We ran r²SCAN on a (1 0 0) slab of monoclinic GaAl5As6 (space group C2/m) (13.4 Å thick film) (remark: doubtful: it includes the strain energy of another functional's geometry) and found that its surface energy is 0.6 J/m2. When a (0 0 1) slab of monoclinic AgAl3 (space group P2/c) (12.1 Å thick film) is calculated with PBE, the surface energy is 0.7 J/m2.